rev-vdW-DF2 predicts that H2* → 2 H* on (CH3)3CN-precovered Mo(110) (1.7 (CH3)3CN/nm²) (1.75 nm² cell) (remark: not checked against measurements) has a reaction energy (each species adsorbed separately) of -1.14 eV.